First-principles data

Compound  Space group  Case  Method  Volume [Å³ per atom]
monoclinic ordered Zr0.5Ti0.5O2  Cm, #8  -  PBEsol  13.3
monoclinic zirconium disulfide  P21/c, #14  under biaxial strain of +1.2% in the (001) plane  PBEsol  20.1